First-principles data

Ni substituting for Al at the Σ7 (321)[-111] symmetric tilt grain boundary in CsCl-type NiAl, one antisite atom per 0.92 nm²; PBEsol (remark: not checked against measurements); lowest segregation energy, referenced to a substitutional site in bulk NiAl (negative values favour segregation) -0.50 eV
α-quartz SiO₂ [P3₂21], H–Ge defect pair (Hᵢ–Ge_Si), in the q = +1 charge state; r2SCAN (remark: such values missed their lab check; the frozen core may make Si's shifts 10 to 20% too large); initial-state ΔBE(Si 2p) vs. defect-free crystal (single atom at r = 2.6 Å from defect center) 1.63 eV; initial-state ΔBE(Si 2p) vs. defect-free crystal (single atom at r = 3.1 Å from defect center) 0.83 eV; initial-state ΔBE(Si 2p) vs. defect-free crystal (single atom at r = 3.4 Å from defect center) 0.84 eV; Si 2p binding-energy shift from the defect-free crystal in the initial-state approximation (average of 2 atoms 3.8 Å from the defect center) 0.92 eV; initial-state ΔBE(Si 2p) vs. defect-free crystal (single atom at r = 3.9 Å from defect center) 0.83 eV
polar orthorhombic ZrO₂ with Si substituting for 6.25% of the cations, (001) thin film, -2% epitaxial strain, one Zr₃₀Si₂O₆₄ SQS supercell, lowest unconstrained path found for ferroelectric switching of 32 f.u.; HSE06 on r²SCAN+rVV10 geometries; calculated electronic band gap (at the transition state) 5.38 eV
one Ni atom filling a monovacancy 3.7 Å beneath the Rh(100) surface; rev-vdW-DF2 (remark: this method missed its lab check on pure metals); energy of substituting an atom from ferromagnetic solid nickel for rhodium, with the removed atom going to solid rhodium 0.24 eV
the second transition state in the aqueous cleavage of the Zr-O bond of ZrF3-OZr(OH)3 (a cluster model of ZrO2) by H2O2 (keeping its O-O bond), 3 further explicit waters, etchant at 1 mol/L, a path on which the metal first binds the new group; at this point: H transfer; ωB97M-V/SMD//B3LYP-D4; Wiberg bond index (WBI) for the Zr-O bond to the departing group 0.53; q_IAO(central Zr) 1.91 e; net atomic charge of the leaving O from IAO population analysis -0.83 e
diamond cubic Si, Cl at an interstitial site (Clᵢ), in the q = +1 charge state; HSE06 (remark: from a small supercell, whose images affect the defect strongly); nearest-neighbor Cl–Si distance (2 Si atoms) 2.13 angstrom; distance from Cl to each of its 3rd to 4th closest Si neighbors 2.80 angstrom
H-covered AlN(0001), reaction GeH4(g) + H* → GeH3* + H2(g) (exchange with a surface group; the molecule's H atom bonds to the surface group's H atom, and the rest of the molecule stays on the surface) at a surface Al atom, H on three top atoms in four, 1.00 nm² cell; HSE06-D3(BJ)//r²SCAN+rVV10 (remark: not checked against measurements); energy of adsorption before reaction, with negative values for bound states -1.07 eV; energy change on going from the separated reactants to the separated products -0.92 eV; product-complex energy relative to the separated reactants (products adsorbed, not yet desorbed) -1.36 eV; E_des (product) 0.44 eV
clean Mo(110) surface, surface Mo atom (bonded to 10 Mo, and to 2 C and O of the adsorbate; 0.3 Å above the adsorbate-free surface's top heavy atom) beside the adsorbed product of the step W(CO)5* → W(CO)4* + CO* (earlier: W(CO)6 dissociates at its bond to CO), surface concentration Γ = 0.89 nm⁻²; r²SCAN+rVV10 (remark: the product may have lower forms); minimum bond distance r_min(Mo–Mo) 2.65 angstrom; Mo-Mo bond length (max) 3.30 angstrom; distance from Mo to the nearest C atom of the adsorbate 1.93 angstrom; longest Mo–C bond length to the adsorbate 2.18 angstrom; Mo–O bond length to the adsorbate 2.38 angstrom
OH-terminated amorphous HfO₂ (6.7 OH nm⁻²), reaction [C2H5O]* + HfI4 → I* + [C2H5O]HfI3 at a full inhibitor layer of ethanol (bound by EtOH + OH* → C2H5O* + H2O; 5.9 per nm²), less one molecule per cell,, supercell area 1.19 nm², p_gas = 10 Pa; transition-state theory on HSE06-D3(BJ)//r²SCAN+rVV10 (remark: not checked against measurements; a lower path may exist; from a constrained structure, not a true saddle; in the adsorbed product the ligand only bridges to the surface; one patch of a glass that a learned potential made; the top may be a constrained point on the way into the layer; with estimated vibrations); log10 of the net turnover frequency in s⁻¹ at 150 °C, neglecting competing reactions 3.6; log10 of the net turnover frequency in s⁻¹ at 250 °C, neglecting competing reactions 2.7; log10 of the net turnover frequency in s⁻¹ at 350 °C, neglecting competing reactions 1.9
Ga1 In1 O4 Zn1 [P2/m], Se at the O position (Se_O), cation-ordered cell, O site with 1 Ga + 3 In neighbours and average bond length 2.15 Å, M = 0 μB at charge +4, M = 1 μB at charge +3; HISS (remark: it has rearranged away from the named sites; one charge is never the lowest (negative U); an unsure charge correction; this method missed its lab check); transition level ε(+4/+3) measured from the VBM 2.34 eV; transition level ε(+4/+3) measured down from the CBM 1.70 eV
boron-doped wurtzite AlN (8.33% of cation sites), biaxially strained (-2%) (0001) film, single Al₄₄B₄N₄₈ SQS, coherent polarization reversal through the layered hexagonal phase; r2SCAN (remark: the same calculation in r2SCAN+rVV10 missed its lab check; real films switch at far lower fields); forward-switching intrinsic Ec, from the steepest gradient of the energy–polarization path 46.4 MV/cm; intrinsic coercive field from max. dE/dP along the path, backward switching 46.7 MV/cm
hydroxylated α-Al2O3(0001), with 15.3 bridging OH per nm², Cl atom (bonded to Al; accepting 2 H bonds from O; one of 2 alike) of intact adsorbed AlMeCl2, coverage 0.73 per nm²; r²SCAN on r²SCAN+rVV10 geometries; ground-state QTAIM charge of Cl -0.81 e; Cl Bader charge (core-hole state, incl. hole charge) 0.01 e; change in adsorbate Bader electron population from the ground state to the core-hole state (overestimates electron transfer) 0.11; CLS_max − CLS_min for Cl 2p3/2 over like atoms (initial state) 0.13 eV
gas-phase dissociative ionization e⁻ + HfCpH3 → HfCpH2⁺ + H + 2 e⁻; ωB97M-V//ωB97X-D3(BJ) (remark: not checked against measurements); Eth (thermochemical, 0 K) 9.70 eV
gas-phase reaction AlH2F → AlF + H2; ωB97M-V (remark: this method missed its lab check on main-group barriers; the program warned about an electronic state); transition-state enthalpy relative to reactants at 298 K, one step 345.9 kJ/mol; activation entropy at 298 K and 1 bar (one step) 6 J/(mol K)
the gas-phase insertion Pt(CH3)2(cod) + SiCl2 → Pt(SiCl2CH3)(CH3)(cod), cod: 1,5-cyclooctadiene; transition-state theory with Eckart tunneling on ωB97M-V//ωB97X-D3(BJ) (remark: this method missed its lab check on rates; overstated, as the saddle lies below the reactants; may be far slower at low pressure); log10 rate constant (cm3 molecule-1 s-1, 100 °C, high-P limit) -10.4; log10 rate constant (cm3 molecule-1 s-1, 200 °C, high-P limit) -11.6; log10 rate constant (cm3 molecule-1 s-1, 300 °C, high-P limit) -12.3; log10 rate constant (cm3 molecule-1 s-1, 400 °C, high-P limit) -12.9
substrate-free 1L 2H-MoTe₂ containing an intralayer N interstitial; r²SCAN+rVV10 (remark: such values missed their lab check); transition level ε(-1/-2) measured from the VBM 1.67 eV; transition level ε(-1/-2) measured down from the CBM -0.50 eV; Fermi-level position of the -1/-2 charge-state transition, with the vacuum level as zero -3.40 eV